First-principles data

With r²SCAN + one-dimensional multiphonon theory with HSE06 coupling, we obtain for Mn on B's site in BN (space group F-43m) (net spin 2 μB at charge +2 and 1 μB at charge +1) (remark: other routes probably dominate; such values missed their lab check badly, and real capture can be far faster) a hole capture cross-section σ_p at 300 K via direct multiphonon emission, defect charge q = +1 before capture of 3.1e-22 cm².

With HISS + one-dimensional multiphonon theory with HSE06 coupling, we obtain for lanthanum at the hafnium position (La_Hf) in hafnium zirconate (HfZrO4) (space group Pc) (μ_tot(q = +1) = 2 μB, μ_tot(q = 0) = 1 μB) (remark: the same atoms are lower as another defect; the host also self-traps holes; from an extrapolated curve; near or past the s-wave limit, so it only shows fast capture; such values missed their lab check badly, and real capture can be far faster) a hole capture cross-section σ_p at 300 K via direct multiphonon emission, defect charge q = 0 before capture of 2.8e-14 cm².

With DD-r²SCAN + one-dimensional multiphonon theory with HSE06 coupling, we obtain for P on Si's site next to a vacancy of Si in 4H-SiC (space group P63mc) (on the hexagonal site of Si and the quasi-cubic site of Si, net spin 3 μB at charge 0 and 2 μB at charge -1, in a metastable form at charge 0) (remark: other routes probably dominate; such values missed their lab check badly, and real capture can be far faster) a hole capture cross-section σ_p at 300 K via direct multiphonon emission, defect charge q = -1 before capture of 1.6e-22 cm².

Calculations on the platinum–boron complex (Pt_Si–B_Si) in elemental silicon (Si) (μ_tot(q = 0) = 1 μB, μ_tot(q = -1) = 0 μB) with DD-r²SCAN + one-dimensional multiphonon theory with HSE06 coupling (remark: from an extrapolated curve; other routes probably dominate; such values missed their lab check badly, and real capture can be far faster) yield a direct multiphonon-emission cross section for conduction-band electron capture at 300 K, q = 0 of 5.8e-19 cm².